First-principles data

Crystal; Symmetry; Method; Remark; r2SCAN final-state (FS) energy of NH3 split into neighbouring adsorbates [eV]
(110)-oriented Th3Cu4Sn4 surface; Immm, No. 71; r2SCAN meta-GGA; on (110), nearest to Th; -1.09